Computed values

We ran r²SCAN on fcc Rh(100) with one adsorbed H atom per cell (116 Å² surface cell) and found that its average Rh–H bond length between deposited atoms and the substrate is 1.75 Å.